Calculated properties

## Pb6S3SeTe2 (110) surface (space group P2/m, no. 10), slab thickness = 11.5 Å
LDA results
ionization potential (IP): 4.78 eV

## Ga2Al2AsSb3 (space group Pm, no. 6), Pb_{Al} defect (next to 1 As and 3 Sb), 25% Pb-doped
r2SCAN results
lattice parameter along the a axis: 7.067 angstrom
unit-cell edge length b: 4.304 angstrom
c-axis length: 7.538 angstrom
mean distance between the dopant and its 4 nearest neighbours: 2.882 angstrom
change in average atomic volume: 4.411 %

## Zn3SSe2 (space group P63mc), (10-10) surface, 6.9 Å film
RPBE+U results
remark: doubtful: it includes the strain energy of another functional's geometry
γ_surf: 0.21 J/m2

## LiBGeO4 (space group I-4)
SevenNet-0+D3(BJ) (machine-learned potential) results
heat of formation: -2.19 eV per atom

## HfZrN2 (space group Pmmn), (001) surface, 16.5 Å film
PBE results
γ_surf: 2.01 J/m2

## WGeSi (010) surface (space group Cmcm, no. 63), slab thickness = 4.0 Å
PBE results
γ_surf: 1.52 J/m2

## Na2O6IBr (space group P2_1, no. 4)
MACE-MPA-0 (machine-learned potential) results
arithmetic mean of the Voigt and Reuss shear moduli: 14.09 GPa
E_VRH: 34.71 GPa
ω_max(Γ) of the simulation cell: 763.3 cm^-1
energy of mixing ΔE_mix (reference states: NaO3Br and NaO3I, both in space group P213): 2.969 meV per atom
Poisson's ratio (Voigt–Reuss–Hill average): 0.232
polycrystalline P-wave velocity: 3.377 km/s

## KMnFeAs2 (space group Cmme, no. 67)
PBEsol results
mean atomic volume: 19.1 Å^3/atom